Task: estimate the r²SCAN result for the (20-21) face of V<sub>3</sub>C [P6<sub>3</sub>22].
Answer: E<sub>surf</sub> 2.9 J/m^2

Q: What does r²SCAN give for the (11-2) face of Th<sub>2</sub>NiRu [P2<sub>1</sub>/m] (spin-unpolarized)?
A: The E<sub>surf</sub> is 1.2 J/m^2.

Task: estimate the r²SCAN result for the (02-21) surface of Fe6CoAl [R-3m].
Answer: E<sub>surf</sub> 2.4 J/m^2

Q: What does r²SCAN give for the (110) face of GaAl<sub>2</sub>N<sub>3</sub> [Cmc2<sub>1</sub>]?
A: The E<sub>surf</sub> is 2.2 J/m^2.

Task: estimate the r²SCAN result for the (100) face of In<sub>5</sub>As<sub>3</sub>Se<sub>3</sub> [Pmm2].
Answer: E<sub>surf</sub> 0.5 J/m^2

Q: What does r2SCAN+rVV10 give for the (11-1) surface of Rb3BP2 [C2/c]?
A: The E<sub>surf</sub> is 0.3 J/m^2.

Task: estimate the r²SCAN result for the (114) surface of TmCu2Si2 [I4/mmm].
Answer: E<sub>surf</sub> 1.7 J/m^2

Q: What does r²SCAN give for the (14-50) face of Lu<sub>3</sub>Pt<sub>4</sub> [R-3]?
A: The E<sub>surf</sub> is 1.3 J/m^2.

Task: estimate the r²SCAN result for the (221) face of TaNb<sub>6</sub>Au [Pm-3].
Answer: E<sub>surf</sub> 2.5 J/m^2

Task: estimate the r²SCAN result for the (211) face of Ca<sub>4</sub>MgCu [F-43m].
Answer: E<sub>surf</sub> 0.6 J/m^2

Task: estimate the r²SCAN result for the (110) surface of orthorhombic MgGeN2 [Pna21].
Answer: E<sub>surf</sub> 1.9 J/m^2

Task: estimate the r2SCAN+rVV10 result for the (101) face of KSrTa<sub>2</sub>O<sub>6</sub> [P4/mmm].
Answer: E<sub>surf</sub> 1.5 J/m^2

Q: What does r2SCAN+U+rVV10 give for the (10-2) surface of Na2CuF4 [P21/c]?
A: The E<sub>surf</sub> is 0.4 J/m^2.

Q: What does r²SCAN give for the (100) face of eta-carbide W<sub>3</sub>Mn<sub>3</sub>C?
A: The E<sub>surf</sub> is 3.1 J/m^2.

Q: What does r2SCAN+rVV10 give for the (001) face of Na<sub>2</sub>PdS<sub>2</sub> [Cmc2<sub>1</sub>]?
A: The E<sub>surf</sub> is 0.4 J/m^2.

Q: What does r²SCAN give for the (100) surface of Li2MgAl5 [I4/mmm]?
A: The E<sub>surf</sub> is 0.8 J/m^2.

Q: What does r²SCAN give for the (110) face of Ta<sub>4</sub>GeB [P4/mcc]?
A: The E<sub>surf</sub> is 2.9 J/m^2.

Task: estimate the r²SCAN result for the (110) face of Ba<sub>4</sub>Cu<sub>2</sub>O<sub>7</sub> [Cmmm].
Answer: E<sub>surf</sub> 0.4 J/m^2

Q: What does r²SCAN give for the (201) face of BaAuGa [P2<sub>1</sub>3]?
A: The E<sub>surf</sub> is 0.7 J/m^2.

Q: What does r²SCAN give for the (21-31) face of Sr<sub>2</sub>Mg<sub>12</sub>Pt<sub>7</sub> [P-6]?
A: The E<sub>surf</sub> is 1.1 J/m^2.

Task: estimate the r2SCAN+rVV10 result for the (100) surface of KAlO2 [I-42d].
Answer: E<sub>surf</sub> 1.5 J/m^2

Task: estimate the r2SCAN+rVV10 result for the (11-1) face of InNbO<sub>4</sub> [P2/c].
Answer: E<sub>surf</sub> 1.2 J/m^2

Task: estimate the r²SCAN result for the (012) face of CsC<sub>2</sub>N<sub>3</sub> [Pbcm].
Answer: E<sub>surf</sub> 0.1 J/m^2

Q: What does r²SCAN give for the (101) face of Pr<sub>2</sub>AuP<sub>3</sub> [Pnma]?
A: The E<sub>surf</sub> is 0.9 J/m^2.

Task: estimate the r2SCAN+rVV10 result for the (110) face of PaB<sub>12</sub> [Fm-3m].
Answer: E<sub>surf</sub> 3.4 J/m^2

Q: What does r²SCAN give for the (110) face of Tb<sub>2</sub>AgSi<sub>3</sub> [Fmmm]?
A: The E<sub>surf</sub> is 1.2 J/m^2.

Task: estimate the r²SCAN result for the (10-10) surface of Nb3O [R-3c].
Answer: E<sub>surf</sub> 2.1 J/m^2

Q: What does r²SCAN give for the (010) face of Cs<sub>2</sub>Cd<sub>2</sub>O<sub>3</sub> [P2<sub>1</sub>/c]?
A: The E<sub>surf</sub> is 0.5 J/m^2.

Task: estimate the r²SCAN result for the (11-20) face of Ga<sub>3</sub>VO<sub>7</sub> [R3m].
Answer: E<sub>surf</sub> 1.6 J/m^2

Task: estimate the r²SCAN result for the (01-12) face of LuBiO<sub>3</sub> [R3c].
Answer: E<sub>surf</sub> 0.8 J/m^2

Task: estimate the r²SCAN result for the (20-25) face of Zr<sub>2</sub>Mn<sub>3</sub>Ni [R-3m].
Answer: E<sub>surf</sub> 2.2 J/m^2

Task: estimate the GGA-PBEsol result for the (210) face of Ti<sub>5</sub>Si<sub>4</sub> [P4<sub>1</sub>2<sub>1</sub>2].
Answer: E<sub>surf</sub> 2.3 J/m^2